Simulation summary

formula & space group & case & method & remark & formation energy [eV] \\
\hline
monoclinic Na$_{2}$HOBr & P2$_{1}$/m, No. 11 & V$_{Na}^{0}$ (4-fold site), 30-atom supercell, referenced to the pure elements & optB88-vdW & doubtful: it includes the strain energy of another functional's geometry & 4.10 \\
trigonal SnW$_{2}$NbS$_{8}$ & P3m1, No. 156 & V$_{S}^{0}$ (site 4 of 8), 36-atom supercell, referenced to the pure elements & rVV10 & - & 2.50 \\
monoclinic Hf$_{2}$Se$_{3}$Te & Cm, No. 8 & V$_{Hf}^{0}$ (next to 6 Se), 36-atom supercell, referenced to the pure elements & r2SCAN+rVV10 & doubtful: it includes the strain energy of another functional's geometry & 6.86 \\
monoclinic HfSc$_{6}$MgO$_{12}$ & C2, No. 5 & V$_{O}^{0}$ (site 1 of 6), 40-atom supercell, referenced to the pure elements & SevenNet-l3i5 (machine-learned potential) & - & 6.11 \\
triclinic In$_{4}$Pd$_{4}$Mg$_{5}$ & P$\bar{1}$, No. 2 & V$_{Mg}^{0}$ (site 1 of 2), 26-atom supercell, referenced to the pure elements & PET-OMAD-S (machine-learned potential) & doubtful: it relaxed to a cell whose proportions differ from the given one's by over 8% & 1.44 \\
TaSn2S2Se4 & P3m1 & neutral Se-on-S antisite (next to 3 Sn), 36-atom cell, from the pure elements & r2SCAN meta-GGA & doubtful: it includes the strain energy of another functional's geometry & 0.19 \\
trigonal Ag$_{2}$CaSrAs$_{2}$ & P$\bar{3}$m1, No. 164 & As$_{i}^{0}$, 24-atom supercell, referenced to the pure elements & GGA-PBEsol & - & 1.61 \\
trigonal PbTi$_{2}$Ba$_{3}$O$_{9}$ & P$\bar{3}$m1, No. 164 & V$_{O}^{0}$ (next to 1 Pb and 1 Ti), 30-atom supercell, referenced to the pure elements & optB88-vdW & doubtful: it includes the strain energy of another functional's geometry & 1.99 \\
orthorhombic AlRu$_{4}$Ti$_{3}$ & Pmmm, No. 47 & V$_{Ti}^{0}$ (14-fold site), 32-atom supercell, referenced to the pure elements & GGA-PBEsol & - & 4.97 \\
monoclinic Sc$_{6}$As$_{3}$SeS$_{2}$ & C2/m, No. 12 & Sc$_{As}^{0}$ (site 2 of 2), 36-atom supercell, referenced to the pure elements & r2SCAN+SOC & doubtful: it includes the strain energy of another functional's geometry & 5.93 \\
YCo2P2 & P-3m1 & neutral Co vacancy, 30-atom cell, from the pure elements & AM05 & doubtful: it includes the strain energy of another functional's geometry & 1.94 \\
monoclinic Ni$_{4}$Pt$_{2}$Fe$_{3}$Mn$_{3}$ & P2/m, No. 10 & Pt$_{Mn}^{0}$ (next to 4 Mn, 6 Ni and 2 Pt), 36-atom supercell, referenced to the pure elements & GGA-PBEsol & - & -0.64 \\
monoclinic MnGeCl$_{4}$ & C2/m, No. 12 & Cl$_{Ge}^{0}$, 36-atom supercell, referenced to the pure elements & r2SCAN meta-GGA & doubtful: it includes the strain energy of another functional's geometry & 3.84 \\
trigonal TiZnF$_{6}$ & P$\bar{3}$1c, No. 163 & V$_{Zn}^{0}$, 48-atom supercell, referenced to the pure elements & vdW-DF2 & doubtful: it includes the strain energy of another functional's geometry & 9.32 \\
cubic PtNb$_{6}$Ge & Pm$\bar{3}$, No. 200 & V$_{Ge}^{0}$, 32-atom supercell, referenced to the pure elements & MACE-MPA-0 (machine-learned potential) & - & 3.78 \\
rhombohedral Ni$_{2}$Se$_{3}$ & R$\bar{3}$c, No. 167 & V$_{Se}^{0}$, supercell size: 30 atoms, chemical potential limit: Ni-rich & vdW-DF-cx & doubtful: it includes the strain energy of another functional's geometry & 1.39 \\